First-principles data

Task: estimate the r²SCAN+rVV10 result for the band of the antisymmetric C-H stretch of CH3 bonded to Si (6 modes per cell) at the reacting site before the step O-SiMe3* + SiH2(NEt2)2 → O-SiH2(NEt2)* + SiMe3(NEt2) (earlier: SiMe3(NMe2) binds at O-H and loses NMe2 as HNMe2) on α-cristobalite SiO₂(101) surface with 4.9 single silanol groups per nm² (in-plane cell area of 1.6 nm²) (remark: such values missed their lab check in r2SCAN+rVV10).
Answer: harmonic wavenumber (intensity-weighted mean) 3094 cm-1, anharmonic wavenumber (Morse estimate) 2968 cm-1 and harmonic wavenumber with D in place of H 2288 cm-1

Q: What does r²SCAN+rVV10 give for the band of the bend of OH bonded to Ga and In (the highest in wavenumber of 3 such; one mode per cell) at the reacting site after the step O-H* + O-AlCl2* → (O)2AlCl* + HCl (earlier: AlCl3 monomer binds at O-H and loses Cl as HCl) on amorphous InGaZnO4 with 6.9 OH per nm² (1.2 nm² cell) (remark: such values missed their lab check in r2SCAN+rVV10; one small patch, and a learned potential made the glass; other bonds also changed, which the equation doesn't show; the product may have lower forms)?
A: The harmonic wavenumber is 1227 cm-1 and the harmonic wavenumber with D in place of H is 899 cm-1.

Task: estimate the r²SCAN+rVV10 result for the band of the skeletal bend at CH bonded to two C and two Mo (mixed with the bend of CH bonded to two C and two Mo; the higher in wavenumber of 2 such; one mode per cell) at the reacting site before the step C5H5* + H* → CpH (earlier: CpH dissociates at a bond to H) on Mo(110) (clean) (in-plane cell area of 1.1 nm²) (remark: such values missed their lab check in r2SCAN+rVV10).
Answer: harmonic wavenumber 725 cm-1 and harmonic wavenumber with D in place of H 699 cm-1

Task: estimate the GGA-PBEsol result for the band of the antisymmetric deformation of SiH3 bonded to Si (2 modes per cell) at the reacting site after the step SiH3CH3(g) → SiH3* + CH3* (at the two atoms of one dimer (bare Si and bare Si)) on (2×1) Si(001) with H termination everywhere else (in-plane cell area of 2.4 nm²) (remark: the product may have lower forms).
Answer: harmonic wavenumber (intensity-weighted mean) 887 cm-1

Task: estimate the r²SCAN+rVV10 result for the band of the antisymmetric N-H stretch of hydrogen-bonded NH2 bonded to Si (one mode per cell) at the reacting site after the step N-H* + SiMe3(NMe2) → N-SiMe3* + HNMe2 on NH₂/NH-terminated β-Si₃N₄(101̄0) (4.5 NH₂ nm⁻², 4.5 NH nm⁻²) (in-plane cell area of 1.3 nm²) (remark: such values missed their lab check in r2SCAN+rVV10; the product may have lower forms).
Answer: harmonic wavenumber 3553 cm-1 and harmonic wavenumber with D in place of H 2610 cm-1

Q: What does r²SCAN give for a vacancy on the O sublattice complexed with Si substituting for Hf (V_O–Si_Hf) in ferroelectric orthorhombic hafnia (charge +2, at a 3-fold site of O, C1 symmetry, local vibrational mode: the highest of 2, mainly a stretch of O-Si) (remark: its lab check passed, but had no case like this; the structure may be metastable in r2SCAN)?
A: The harmonic wavenumber is 839 cm-1, the harmonic wavenumber (³⁰Si in place of ²⁸Si at the defect's Si) is 831 cm-1 and the harmonic wavenumber (¹⁸O in place of ¹⁶O at an O 1.67 Å from the defect's Si) is 817 cm-1.

Q: What does GGA-PBEsol give for the band of the antisymmetric Si-C stretch of CH3 bonded to Ru and Si (one mode per cell) at the reacting site after the step SiHMe3 → SiMe3* + H* on bare Ru(0001) (1.0 nm² cell) (remark: such values missed their lab check in r2SCAN+rVV10; the product may have lower forms)?
A: The harmonic wavenumber is 603 cm-1.

Task: estimate the rev-vdW-DF2 result for the band of the antisymmetric deformation of CH3 bonded to Si (6 modes per cell) at the reacting site after the step O-H* + SiMe3(NMe2) → O-SiMe3* + HNMe2 on hydroxylated (11̄02) surface of α-Al₂O₃ at OH coverages of 4.1 nm⁻² (terminal) and 4.1 nm⁻² (bridging) (in-plane cell area of 1.2 nm²) (remark: such values missed their lab check in r2SCAN+rVV10; the product may have lower forms).
Answer: harmonic wavenumber (intensity-weighted mean) 1413 cm-1